Simulation summary

ZnRb5GeBr3 (P-62m, hexagonal)
functional: r2SCAN meta-GGA
formation energy: -1.07 eV/atom